Calculated properties

[r²SCAN] La6C2O3N in C2/m: λ at the reflectance dip = 410 nm, R_min at the reflectivity dip = 17 %
[r²SCAN] SrCa2Zn in Immm: ⟨V_Bader⟩(Sr) = 27.4 Å³, ⟨V_Bader⟩(Ca) = 27.1 Å³, ⟨V_Bader⟩(Zn) = 63.5 Å³
[r²SCAN] ReBe22 in Fd-3m: density of states at the Fermi level with spin-orbit coupling = 0.15 per eV per atom
[r2SCAN+U shifted to the HSE06 gap] VSbF5 in C2/c: refractive index n (λ → ∞) = 1.64, ε∞ = 2.67, refractive index n (λ = 589 nm) = 1.71, birefringence in the long-wavelength limit = 0.072, birefringence Δn at 589 nm = 0.152, E_onset (direct absorption, α = 1/μm) = 2.24 eV